compound  space group  case  theory  remark  formation energy of a close antisite pair [eV]
ordered Mg₀.₁₂₅Zn₀.₈₇₅Se  F-43m  magnesium–zinc anti-site defect pair, charge: 0  r²SCAN  -  -0.09
orthorhombic silicon(IV) sulfide  -  sulfur–silicon anti-site defect pair, charge: 0  r2SCAN+rVV10  ends as another defect, in which an exchanged atom lies far from the site that it was given  6.29
tetragonal MnFeAs  -  iron–manganese anti-site defect pair, charge: 0  r²SCAN  -  0.47
Sc4Rh7Ge6  Im-3m  Ge and Rh on each other's sites, charge: 0  r²SCAN  -  2.10